First-principles data

When Hg2 Pb2 Te5 Zn1 in #119 (on the lattice of Cd2Hg2ZnTe5) is calculated with DFT-HSE06, the calculated bandgap energy is 1.06 eV.
When C6 F8 O4 in #2 (at 3 GPa) is calculated with r2SCAN+D3(BJ), the average volume per atom is 10.2 Å³ per atom.
We ran DFT-PBEsol on Hg1 Pb3 Te4 in #2 (C2/m order) and found that its average volume per atom is 31.8 Å³ per atom.
We ran DFT-PBEsol on Ag1 Al3 Ga3 Sr1 in #99 (-1.5% biaxial strain in the (100) plane) and found that its average volume per atom is 19.6 Å³ per atom.